Calculated properties

When Li2Mg5In2O9 [No. 12] is calculated with G0W0 with the Bethe-Salpeter equation (from r2SCAN), the energy of the lowest direct exciton by G0W0 and the Bethe-Salpeter equation is 5.38 eV and the computed binding energy of the exciton that the optical gap counts is 0.36 eV.